Q: What does PET-MAD-S 1.6 (machine-learned potential) give for the neutral point defect V_{Se} (site 2 of 5) in Ta2Sn3Se10 (#2) (vs. pure elements, 30 atoms/cell) (remark: doubtful: it includes the strain energy of another functional's geometry)?
A: The defect formation energy is 1.92 eV.

Q: What does r²SCAN give for the neutral point defect Y_{Ga} (8-fold site) in YRh4NiGa2 (#123) (vs. pure elements, 32 atoms/cell)?
A: The defect formation energy is 1.09 eV.